{"formula": "In2VSe4", "sg": "P-3m1", "xc": "DFT-HSE06", "calculated E_g [eV]": 0.92}
{"formula": "MoO6Zr2", "sg": "P-1", "xc": "r²SCAN+U", "mean atomic volume [Å^3/atom]": 11.4}
{"formula": "C15b MgNi4Y", "xc": "PBEsol+DMFT at 600 K with a fixed double counting, paramagnetic", "paramagnetic DMFT band gap [eV]": 0.0, "DMFT mass renormalization": 1.49, "γ_DMFT per f.u. [mJ/(mol K²)]": 14.2, "max. local √⟨m_z²⟩ (DMFT) [μ_B]": 0.99, "largest screened local moment along one axis from paramagnetic DMFT [μ_B]": 0.10}
{"formula": "AgGaMgSe3", "sg": "Cm", "xc": "r²SCAN+rVV10", "bulk elastic modulus [GPa]": 56}